Simulation summary

free-standing (100) slab of antipolar orthorhombic (Pbca) ZrO<sub>2</sub> with 6 cation layers, planes indexed using lattice constants 10.1, 5.3, 5.1 Å, after adsorption of 4 H<sub>2</sub>O on each face of the 27 Å² cell
functional: HSE06 on r²SCAN+rVV10 geometries
remark: the same calculation in r2SCAN+rVV10 missed its lab check
specific surface energy (mean of both faces, relative to the crystal and free H2O at 0 K): -0.64 J m-2
energy of adsorption on the initially bare film, per H<sub>2</sub>O (negative when energetically favoured): -1.000 eV

free-standing (100) slab of tetragonal (P42/nmc) Hf<sub>0.5</sub>Zr<sub>0.5</sub>O<sub>2</sub> with 8 cation layers, orientation given for a 3.6 Å × 3.6 Å × 5.2 Å cell, alternating hafnium and zirconium planes, biaxial strain ε = +3%, bare surfaces
functional: HSE06 on r²SCAN+rVV10 geometries
remark: not checked against measurements; it may have no barrier to the lower form; only metastable
specific surface energy (mean of both faces, relative to the equally strained crystal): 1.58 J m-2
energy relative to the unstrained bulk monoclinic (P21/c) phase: 640.8 meV per cation
absolute vacuum-level difference between the two surfaces: 0.00 eV

free-standing HfO<sub>2</sub> slab (parent phase: non-polar orthorhombic Pbcn, orientation: (110), cation layers: 6), orientation given in the axes of a 4.9 × 5.7 × 5.2 Å cell, both faces clean
functional: r²SCAN+rVV10
remark: not checked against measurements
specific surface energy (mean of both faces): 1.82 J m-2
energy above the bulk monoclinic (P21/c) polymorph: 491.7 meV per cation
total energy of the corresponding bulk phase relative to the bulk m-phase (P21/c): 120.4 meV per cation
absolute vacuum-level difference between the two surfaces: 0.00 eV